| crystal | symmetry | case | functional | remark | result |
|---|---|---|---|---|---|
| Y5SnS4 | I4/m | - | DFT-r2SCAN | - | near-Fermi-level density of states (DOS, window half-width ≈ 0.4 eV) 0.384 states/eV per atom |
| S2 Se6 Sn3 Ta1 | P3m1 | neutral antisite Se on the Sn sublattice (Se_Sn) (site 3 of 3), 48-atom supercell, referenced to the pure elements | HSE06+D3(BJ) | doubtful: it includes the strain energy of another functional's geometry | energy of formation 2.42 eV |
| As1 Ba1 F1 Mg1 | P4/nmm | (100) slab, 13.1 Å thick | DFT-r2SCAN | - | surface energy γ 0.82 J m-2 |
| Ag3 Rb1 Se2 | P-3m1 | - | DFT-HSE06 | - | calculated largest gap near E_F 2.570 eV; calculated HOMO-LUMO gap 2.570 eV |
| wolframite-type GaNbO4 | - | (010) slab, 5.6 Å thick | HISS+SOC | doubtful: it includes the strain energy of another functional's geometry | surface energy γ 0.62 J m-2 |
| Cu3 Sn1 | P6_3/mmc | (11-20) slab, 13.7 Å thick | DFT (LDA) | doubtful: it includes the strain energy of another functional's geometry | surface energy γ 1.60 J m-2 |
| Cs1 Cu1 Se4 | P2_12_12_1 | neutral vacancy on the Cs sublattice (V_Cs), 48-atom supercell, referenced to the pure elements | WC | doubtful: it includes the strain energy of another functional's geometry | energy of formation 3.56 eV |
| F6 Mg1 Zn2 | P-31m | (10-10) slab, 8.8 Å thick | r²SCAN+D4 | - | ionization energy 8.10 eV |
| Ba1 La3 S4 | Cmmm | - | DFT-PBEsol | - | atomic volume 25.8 Å3/atom |
| ScGeTaO6 | P42nm | - | r²SCAN+D3(BJ) | - | enthalpy of formation -2.91 eV atom⁻¹ |
| Cu1 Te3 Ti1 Tl1 | P2_1/m | (010) slab, 3.9 Å thick | PET-OMat-S (machine-learned potential) | - | surface energy γ 0.17 J m-2 |
| P1 S4 Sc1 | P-1 | two-dimensional crystal, number of layers: 2 | HISS | - | calculated E_g 3.43 eV |
| Ba8 Ir1 Sr6 | R-3 | - | optPBE-vdW | - | near-Fermi-level density of states (DOS, window half-width ≈ 0.4 eV) 1.342 states/eV per atom |
| TaPd | P4/nmm | (110) surface, 11.6 Å film | DFT-r2SCAN | - | near-Fermi-level density of states (DOS, window half-width ≈ 0.2 eV) 0.697 states/eV per atom |
| Hg2 S1 Te1 | I-42d | (110) slab, 8.8 Å thick | r²SCAN+SOC | - | calculated E_g 0.99 eV |
| Pd2AuZn | P4/mmm | - | DFT-HSE06 | - | C33 172.1 GPa; C44 84.36 GPa; polycrystalline Poisson's ratio ν (Hill average) 0.367; polycrystalline longitudinal sound velocity 4.036 km s⁻¹; speed of sound (shear waves, polycrystal) 1.851 km s⁻¹; Debye temperature (elastic) 249.6 K |
| P1 Pt3 Sr4 | Pmm2 | La-on-Sr substitution (La_Sr) (next to 4 P and 3 Pt), 1 out of 16 | DFT-HSE06 | - | near-Fermi-level density of states (DOS, window half-width ≈ 0.4 eV) 0.275 states/eV per atom |
| Fe6Co4PtNi | P4mm | - | DFT-PBEsol | - | near-Fermi-level density of states (DOS, window half-width ≈ 0.4 eV) 0.932 states/eV per atom; spin polarisation in the vicinity of the Fermi level -63.41 %; maximum spin magnetic moment on a single atom 2.865 Bohr magnetons |
| Ag3O2 | R-3m | - | MACE-MPA-0 (machine-learned potential) | - | atomic volume 17.7 Å3/atom |
| Hf2CN4 | P-3m1 | (10-11) surface, 8.5 Å film | DFT-PBEsol | - | surface energy γ 0.97 J m-2 |
| Ba6NO3F2 | C2/m | neutral Ba vacancy (site 2 of 2), 36-atom cell, from the pure elements | DFT-PBEsol | - | energy of formation 0.97 eV |
| HfMnIrRh | F-43m | neutral Mn-on-Rh antisite, 32-atom cell | DFT-PBEsol | - | mean radial displacement of the defect's first coordination shell (positive outward) -0.044 angstrom; maximum host-atom displacement 0.057 angstrom |
| B2 Mo1 Ni1 | - | (001)-oriented film, film thickness ~13 Å, plane indexed on the ordered lattice, Pt replacing the outermost Ni atoms | TM | - | workfunction 5.05 eV |
| Al3 Ir1 | P6₃/mmc, No. 194 | Bi at the Ir position, dopant: Bi, 25% | DFT-r2SCAN | - | near-Fermi-level density of states (DOS, window half-width ≈ 0.4 eV) 0.229 states/eV per atom |